- bixbyite indium oxide, Ti$_{\mathrm{In}}$–O$_{\mathrm{i}}$ pair, in its lowest form at each charge: DD-r2SCAN (remark: not checked against measurements) relaxation volume in charge state -1 with the Fermi level at the valence band maximum 3.0 Å^3, relaxation volume ΔV$_{rel}$ of the -1 charge state, Fermi energy at the conduction band edge -2.7 Å^3, minimum dE_f/dε over defect orientations for biaxial tensile strain in the (001) plane, q = -1, E$_{F}$ at the VBM -59 meV/%, max. slope of formation energy vs. (001) biaxial tensile strain across orientational variants of the defect, q = -1, E$_{F}$ = VBM -20 meV/%, lowest slope of formation energy vs. tensile strain among defect orientations, uniaxial stress along [110], charge -1, Fermi level at the valence band maximum -66 meV/%, upper limit over orientations of the formation energy vs. tensile strain slope, uniaxial stress along [110], charge -1, Fermi energy at the valence band edge 49 meV/%
- rutile tin dioxide, Ti$_{\mathrm{Sn}}$ defect, in its lowest form at each charge: HSEsol (remark: not checked against measurements) defect relaxation volume for q = 0 -5.0 Å^3, formation energy sensitivity to equibiaxial tensile strain in the (001) plane for the defect with charge 0, ∂E$_{form}$/∂ε 58 meV/%, dE_f/dε (uniaxial stress ∥ [100], tensile ε > 0, q = 0) 11 meV/%
- HfZrO4 [Pc], Al on Zr's site next to C on O's site, an ordered alloy, in its lowest form at each charge: DD-r2SCAN (remark: the pair may not be bound; not checked against measurements) relaxation volume in charge state -3 with the Fermi level at the valence band maximum 7.6 Å^3, relaxation volume ΔV$_{rel}$ of the -3 charge state, Fermi energy at the conduction band edge 1.1 Å^3, strain derivative of the defect formation energy, dE_f/dε, for biaxial tension in the (001) plane, q = -3, E$_{F}$ at the VBM -70 meV/%, strain derivative of the defect formation energy under uniaxial tension along [100], charge state -3, Fermi level at the VBM 47 meV/%
- β-Ga2O3 [C2/m], Zn on Ga's site, in its lowest form at each charge: DD-r2SCAN (remark: not checked against measurements) defect relaxation volume for q = 0 3.7 Å^3
- c-boron nitride, Cu$_{\mathrm{i}}$ defect, in the lowest form on its migration path: r²SCAN (remark: not checked against measurements) relaxation volume in charge state +1 with the Fermi level at the valence band maximum 16.7 Å^3, relaxation volume ΔV$_{rel}$ of the +1 charge state, Fermi energy at the conduction band edge 17.2 Å^3
- o-hafnium oxide [Pca2$_{1}$, #29], Ni$_{\mathrm{i}}$ defect, in the lowest form on its migration path: r²SCAN (remark: not checked against measurements) relaxation volume in charge state +2 with the Fermi level at the valence band maximum 14.1 Å^3, relaxation volume ΔV$_{rel}$ of the +2 charge state, Fermi energy at the conduction band edge 17.7 Å^3
- hafnon (hafnium silicate), V$_{\mathrm{Si}}$ defect, in its lowest form at each charge: HSE06 (remark: the same atoms are lower as another defect; not checked against measurements) defect relaxation volume for q = 0 4.6 Å^3
- copper (Cu), Nb$_{\mathrm{Cu}}$ defect: RPBE (remark: the same calculation in PBEsol missed its lab check) defect relaxation volume 7.7 Å^3, biaxial strain coefficient of the formation energy, (111) plane, tensile strain positive -78 meV/%, strain derivative of the defect formation energy under uniaxial tension along [100] -11 meV/%
- α-alumina, Ge$_{\mathrm{Al}}$–H$_{\mathrm{i}}$ pair, in its lowest form at each charge: r²SCAN (remark: not checked against measurements) relaxation volume in charge state -1 with the Fermi level at the valence band maximum 12.4 Å^3, relaxation volume ΔV$_{rel}$ of the -1 charge state, Fermi energy at the conduction band edge 4.4 Å^3
- β-silicon nitride [P6$_{3}$/m, #176], Ca$_{\mathrm{i}}$ defect, in the lowest form on its migration path: PBEsol (remark: not checked against measurements) relaxation volume in charge state +2 with the Fermi level at the valence band maximum 4.2 Å^3, relaxation volume ΔV$_{rel}$ of the +2 charge state, Fermi energy at the conduction band edge 8.5 Å^3
- monoclinic IGZO (InGaZnO$_{4}$) [P2/m, #10], W$_{\mathrm{In}}$–Zn$_{\mathrm{Ga}}$ pair, with its cations ordered, in its lowest form at each charge: HSE06 (remark: not checked against measurements) relaxation volume in charge state +2 with the Fermi level at the valence band maximum 9.9 Å^3, relaxation volume ΔV$_{rel}$ of the +2 charge state, Fermi energy at the conduction band edge 17.3 Å^3, strain derivative of the defect formation energy, dE_f/dε, for biaxial tension in the (001) plane, q = +2, E$_{F}$ at the VBM 159 meV/%, strain derivative of the defect formation energy under uniaxial tension along [100], charge state +2, Fermi level at the VBM 1 meV/%
- silicon (Si), Ti$_{\mathrm{i}}$ defect, in its lowest form at each charge: r²SCAN relaxation volume in charge state +1 with the Fermi level at the valence band maximum 8.7 Å^3, relaxation volume ΔV$_{rel}$ of the +1 charge state, Fermi energy at the conduction band edge 5.9 Å^3, strain derivative of the defect formation energy, dE_f/dε, for biaxial tension in the (001) plane, q = +1, E$_{F}$ at the VBM -67 meV/%, strain derivative of the defect formation energy under uniaxial tension along [110], charge state +1, Fermi level at the VBM -31 meV/%
- L12 Al3Sc [Pm-3m], Ag on Al's site: r²SCAN (remark: not checked against measurements) defect relaxation volume 2.3 Å^3, biaxial strain coefficient of the defect formation energy ((001) plane, tensile positive), lowest value over all orientations -36 meV/%, max. slope of formation energy vs. (001) in-plane biaxial tensile strain across orientational variants of the defect -15 meV/%, dE_f/dε for uniaxial stress ∥ [100] (ε > 0 in tension, min. over orientations) -15 meV/%, dE_f/dε for uniaxial stress ∥ [100] (ε > 0 in tension, max. over orientations) 3 meV/%
- RuAl [Pm-3m], Hf on Al's site: r²SCAN point-defect relaxation volume from a 216-site supercell calculation 8.0 Å^3, nearest defect atom–Ru distance 2.66 Å, Q$_{Bader}$(Hf), defect atom 1.61 e
- 4H-silicon carbide, Al$_{\mathrm{Si}}$ defect, in its lowest form at each charge: r²SCAN (remark: not checked against measurements) relaxation volume in charge state -1 with the Fermi level at the valence band maximum 3.7 Å^3, relaxation volume ΔV$_{rel}$ of the -1 charge state, Fermi energy at the conduction band edge 3.3 Å^3, strain derivative of the defect formation energy, dE_f/dε, for biaxial tension in the (001) plane, q = -1, E$_{F}$ at the VBM -63 meV/%, strain derivative of the defect formation energy under uniaxial tension along [100], charge state -1, Fermi level at the VBM -25 meV/%
- cubic diamond (carbon), Cu$_{\mathrm{C}}$ defect, in its lowest form at each charge: r²SCAN relaxation volume in charge state -2 with the Fermi level at the valence band maximum 9.8 Å^3, relaxation volume ΔV$_{rel}$ of the -2 charge state, Fermi energy at the conduction band edge 8.2 Å^3, strain derivative of the defect formation energy, dE_f/dε, for biaxial tension in the (001) plane, q = -2, E$_{F}$ at the VBM -493 meV/%, lowest slope of formation energy vs. tensile strain among defect orientations, uniaxial stress along [110], charge -2, Fermi level at the valence band maximum -285 meV/%, upper limit over orientations of the formation energy vs. tensile strain slope, uniaxial stress along [110], charge -2, Fermi energy at the valence band edge -201 meV/%
- gallium nitride (GaN), Sb$_{\mathrm{Ga}}$ defect, in its lowest form at each charge: DD-r2SCAN (remark: not checked against measurements) relaxation volume in charge state +1 with the Fermi level at the valence band maximum 9.3 Å^3, relaxation volume ΔV$_{rel}$ of the +1 charge state, Fermi energy at the conduction band edge 15.3 Å^3, strain derivative of the defect formation energy, dE_f/dε, for biaxial tension in the (001) plane, q = +1, E$_{F}$ at the VBM -188 meV/%, strain derivative of the defect formation energy under uniaxial tension along [100], charge state +1, Fermi level at the VBM -63 meV/%
- aluminum nitride (AlN), Ni$_{\mathrm{Al}}$ defect, in its lowest form at each charge: HSE06 (remark: not checked against measurements) relaxation volume in charge state -2 with the Fermi level at the valence band maximum 5.9 Å^3, relaxation volume ΔV$_{rel}$ of the -2 charge state, Fermi energy at the conduction band edge -8.1 Å^3, strain derivative of the defect formation energy, dE_f/dε, for biaxial tension in the (001) plane, q = -2, E$_{F}$ at the VBM -326 meV/%, strain derivative of the defect formation energy under uniaxial tension along [100], charge state -2, Fermi level at the VBM -116 meV/%
- alpha-quartz silica, C$_{\mathrm{Si}}$ defect, in its lowest form at each charge: r²SCAN (remark: not checked against measurements) defect relaxation volume for q = 0 -28.1 Å^3, formation energy sensitivity to equibiaxial tensile strain in the (001) plane for the defect with charge 0, ∂E$_{form}$/∂ε 111 meV/%, strain derivative of the defect formation energy for uniaxial stress along [100] (tensile strain positive), charge state 0, minimum over defect orientations 12 meV/%, highest slope of formation energy vs. tensile strain among defect orientations, uniaxial stress along [100], charge 0 63 meV/%
- Al2Ca [Fd-3m], interstitial Al: r²SCAN (remark: a host atom left its site as it relaxed) point-defect relaxation volume from a 192-site supercell calculation 29.9 Å^3, nearest defect atom–Al distance 2.48 Å
- tetragonal ditungsten nitride (W$_{2}$N) [I4$_{1}$/amd, #141], W vacancy hopping, self-diffusion: r²SCAN relaxation volume Ω$_{rel}$ of the lowest-energy state 0.0 Å^3, defect relaxation volume in the saddle-point configuration 0.9 Å^3
- wurtzite ZnO [P63mc], Cu on Zn's site next to a vacancy of Zn, in its lowest form at each charge: HSE06 (remark: not checked against measurements) relaxation volume in charge state -2 with the Fermi level at the valence band maximum 1.8 Å^3, relaxation volume ΔV$_{rel}$ of the -2 charge state, Fermi energy at the conduction band edge -3.4 Å^3, strain derivative of the defect formation energy, dE_f/dε, for biaxial tension in the (001) plane, q = -2, E$_{F}$ at the VBM -16 meV/%, lowest slope of formation energy vs. tensile strain among defect orientations, uniaxial stress along [100], charge -2, Fermi level at the valence band maximum -12 meV/%, upper limit over orientations of the formation energy vs. tensile strain slope, uniaxial stress along [100], charge -2, Fermi energy at the valence band edge -1 meV/%
- magnesium oxide (MgO), Li$_{\mathrm{Mg}}$–V$_{\mathrm{Mg}}$ pair, in its lowest form at each charge: DD-r2SCAN (remark: not checked against measurements) relaxation volume in charge state -1 with the Fermi level at the valence band maximum 2.6 Å^3, relaxation volume ΔV$_{rel}$ of the -1 charge state, Fermi energy at the conduction band edge -7.8 Å^3
- rock salt tantalum carbide [Fm-3m, #225], Al$_{\mathrm{Ta}}$ defect: PBEsol (remark: not checked against measurements) defect relaxation volume -2.5 Å^3, biaxial strain coefficient of the formation energy, (001) plane, tensile strain positive 88 meV/%, strain derivative of the defect formation energy under uniaxial tension along [100] 38 meV/%